DFT results

DFT-r2SCAN gives Si at the Rh(111)/α-quartz SiO2(0001) coincidence interface with O-terminated SiO2 (most stable site, one solute atom per 0.81 nm², matched at 13:4 surface cells, rotated by 13.9°, SiO2 strained by -1.5% and -1.5%) (remark: an idealized interface, with no sites tried inside the SiO2; a lower, rearranged form isn't counted) a shortest Si-O distance from the solute of 1.62 angstrom, a Bader charge of the Si solute of 2.52 e and a V_Voronoi of the Si solute of 10.6 Å3.